Computed values

Q: What does DFT-r2SCAN give for Ni₆Fe₃S₈ (space group #166)?
A: The E_f is -0.48 eV per atom.

Q: What does DFT-r2SCAN give for ZrNb₂C₃ (space group #12)?
A: The E_f is -0.77 eV per atom.